Computed values

Task: estimate the DFT (r2SCAN) result for RuV3Ti2 (R-3m).
Answer: 450 nm reflectance 58 %, 550 nm reflectance 60 %, 633 nm reflectance 68 % and 650 nm reflectance 68 %

Q: What does DFT (r2SCAN) give for BiTl2CsF6 (P2_1/c)?
A: The number of 6s electrons per bismuth atom in filled states is 1.8, the Bi 6s-band center vs. VBM (occupied states) is -7.42 eV, the number of 6p electrons per bismuth atom in filled states is 1.0, the Bi 6p-band center vs. VBM (occupied states) is -4.02 eV, the number of 2p electrons per fluorine atom in filled states is 5.7 and the F 2p-band center vs. VBM (occupied states) is -2.82 eV.